Computed values

Formula, Space group, Case, Theory, Remark, Result
AgNCO, #6, "Pm-ordered, unlike-pair fraction 0%", rVV10, -, atomic volume 14.3 A^3/atom
SrMnZnAs, P4/nmm, -, hybrid DFT (HSE06), doubtful, atomic volume 25.3 A^3/atom
barium lanthanum tantalum oxide Ba2LaTaO6, #14, [001]–[010] shear strain: +6.75%, DFT (r2SCAN), -, strain energy 9.006 meV atom⁻¹; shear stress 3.027 GPa
intermetallic Ti8Re, #139, -, PET-OMat-S (machine-learned potential), doubtful: the cell is unstable against strain in DFT, elastic constant C11 -251.9 GPa; elastic constant C12 479.5 GPa; elastic constant C13 92.02 GPa; elastic constant C33 159.8 GPa; elastic constant C44 39.25 GPa